Calculated properties

Crystal & Space group & System & Theory & Remark & Result \\
\hline
2H-WSe$_{2}$ & - & tungsten-site titanium, 2H polytype, at the measured lattice, charge -2, atom: W with 6 Se at 2.52 to 2.53 Å, 3.3 Å from the defect & r²SCAN & - & Bader charge of W (ground state) 1.05 e; change in the Bader charge of W (from the perfect crystal) -0.03 e \\
adsorbate-free W(110) & - & surface W atom (bonded to H and 10 W, and to Si of the adsorbate; level with the adsorbate-free surface's top heavy atom; one of 3 alike) beside the adsorbed product of the step SiH4 → SiH3* + H*, θ = 0.88 nm⁻² & r²SCAN on r²SCAN+rVV10 geometries & the product may have lower forms & Bader charge of W (ground state) 0.13 e; Bader charge of W (with the core hole, counting its charge) -0.51 e; range of the initial-state W 4f7/2 shifts over the like atoms (highest less lowest) 0.07 eV \\
W(110)/a-Al$_{2}$O$_{3}$/W(110) (+6.2 O/nm²) & - & W atom (bonded to 1 O at 2.08 Å and 9 W at 2.58 to 3.21 Å; in the electrode's outer plane) in a stack & r²SCAN & one small model of the interface; the stack has a lower, rebuilt form & Bader charge of W (ground state) 0.12 e \\
bare Mo(110) & - & W atom (in C4O4W; bonded to 4 C and O, and to 2 Mo of the surface) of the adsorbed product of the step W(CO)5* → W(CO)4* + CO* (earlier: W(CO)6 dissociates at its bond to CO), coverage 0.89 per nm² & r²SCAN on r²SCAN+rVV10 geometries & the product may have lower forms & Bader charge of W (ground state) 1.40 e; Bader charge of W (with the core hole, counting its charge) 0.98 e; adsorbate's gain of Bader electrons with the core hole (which overstates the charge transfer) 1.07 \\
W(110)/a-HfO$_{2}$/W(110) (+6.2 O/nm²) & - & W atom (bonded to 1 O at 2.10 Å and 9 W at 2.57 to 3.15 Å; in the electrode's outer plane) in a stack & r²SCAN & one small model of the interface; the stack has a lower, rebuilt form & Bader charge of W (ground state) 0.23 e \\
bare NiSi(010), in the setting Pnma, whose b is the shortest axis & - & W atom (in Cl3OW; bonded to O and 3 Cl, and to Si of the surface) of reacted WOCl4 (split into Cl3OW (on Ni and Si) and Cl (on Si)), coverage 0.89 per nm² & r²SCAN on r²SCAN+rVV10 geometries & the thin slab distorts; the surface is metastable, as it has a lower form; other products may be lower & Bader charge of W (ground state) 1.57 e; Bader charge of W (with the core hole, counting its charge) 1.12 e; adsorbate's gain of Bader electrons with the core hole (which overstates the charge transfer) 1.25 \\
Cu & Fm-3m & W on Cu's site & r²SCAN & - & Bader charge of W 0.61 e; magnetic moment of W 0.0 μB; relaxation volume 5.9 Å³; shortest W-Cu distance 2.57 Å \\
lone tungsten atom on a free-standing one-layer h-BN membrane with a 21.8° pentagon/heptagon tilt grain boundary of the N-N bonded type & - & at the site where it settles coming from above & r²SCAN+rVV10 & - & Bader charge of W 0.10 e; Hirshfeld moment of W 5.50 μB; net spin moment 6 μB; shortest W-N distance 2.66 Å; shortest W-B distance 2.83 Å \\